1. FePd2Te2 (P21/m): r²SCAN formation energy -0.3 eV/atom
2. orthorhombic SrIn2RuO6 (#62): r²SCAN volume 13 Å³/atom
3. hexagonal HfNbMn4 (#186): r²SCAN volume 15 Å³/atom
4. tetragonal lithium manganese(III) oxide (#88): HSE mean altermagnetic splitting in HSE06 0.180 eV